When polar o-ZrO$_{2}$ with 6.25% of the cations replaced by Ga and 1.56% of the O sites left vacant as compensation ((001) film at -1% biaxial strain, one quasi-random Zr30Ga2O63 cell) is calculated with r²SCAN+rVV10, the volume per cation site is 33.27 Å3, the mean polar displacement of the anions from their fluorite sites is 0.247 Å and the σ$_{in}$-plane, mean (+ tensile, − compressive) is -4.3 GPa.
We ran DFT-r2SCAN on a Zn atom (neighbours O at 1.93, 1.98, 2.04 and 2.09 Å; nearest metal Ga at 2.99 Å; 2.55 Å from the defect) at interstitial H (charge +1; as a hydroxyl; nearest metals Zn at 2.4 Å, In at 2.5 Å, Zn at 2.6 Å, Ga at 3.3 Å and Ga at 3.7 Å) in InGaZnO$_{4}$ (amorphous, low density, 4.75 g/cm³) (remark: such values missed their lab check; a learned potential made the glass) and found that its nuclear quadrupole coupling constant C_Q of ⁶⁷Zn is -14.7 MHz and its EFG tensor asymmetry is 0.32.
When MoO2Cl2 adsorbed on Si(100)-(2×1), with one OH and one H on each dimer, and every OH on the same side of the row (1.18 nm² cell, gas at 10 Pa) is calculated with transition-state theory on optB88-vdW//r²SCAN+rVV10 (remark: not checked against measurements), the log10 of the equilibrium fractional coverage by the intact molecule at 250 °C, ignoring reactions is -5.5.
We ran r²SCAN+rVV10 on initially bare ZrO$_{2}$($\bar{1}$11) (monoclinic phase) + 3.0 HF/nm² adsorbed (1.33 nm² cell) (remark: a rebuilt layer, which a real surface needn't reach; from a provisional projection) and found that its initial-state average ICOHP of the back bonds to O left unbroken, for surface Zr that gains 1 added F neighbors is -4.16 eV and its avg. ICOHP (Zr–O back bonds, intact), after modification, surface Zr bound to 1 added F is -3.99 eV.
We ran DFT-PBEsol on S at a substitutional site in cubic diamond (carbon) (charge +2) (remark: from a small supercell, whose images affect the defect strongly) and found that its S–C distance to the 4 nearest C neighbors is 1.69 Å and its force constant k of the S–C stretch (4 nearest C atoms) is 18.7 eV/Å².
We ran rev-vdW-DF2//r²SCAN+rVV10 on the reaction WF6 → WF6* (between the inhibitors) at a full inhibitor layer of aniline (bound by aniline → C6H6N* + ½ H2; 4.5 per nm²), less one molecule per cell, on bare TiN(100) slab (1.78 nm² cell) (remark: not checked against measurements) and found that its ΔE$_{r}$ for forming the adsorbed products from the non-interacting reactants is -1.92 eV.
We ran r²SCAN+rVV10//rev-vdW-DF2 on the reaction CH3C(CH3)N* + O* → CH3C(CH2)N* + OH* on Ni(111) (remark: the same calculation in rev-vdW-DF2 missed its lab check) and found that its activation barrier from reactants adsorbed at infinite separation is 0.97 eV.
When CaCu$_{4}$Al$_{8}$ (space group I4/mmm) (r2SCAN structure) is calculated with PBEsol + Boltzmann transport with a constant relaxation time (remark: the same calculation in r2SCAN missed its lab check on Hall coefficients for a constant mean free path), the ordinary Hall coefficient R$_{0}$ at 295 K in a weak field parallel to a (negative for electron-like carriers) is 6.12 ×10⁻¹⁰ m³/C, the ordinary Hall resistivity per unit field ρ$_{H}$/B at 295 K for weak B along c (negative for electron-like conduction) is 1.32 ×10⁻¹⁰ m³/C and the directional mean of the ordinary Hall coefficient for ω$_{cτ}$ ≪ 1 at 295 K (R$_{H}$ < 0 for electrons) is 4.52 ×10⁻¹⁰ m³/C.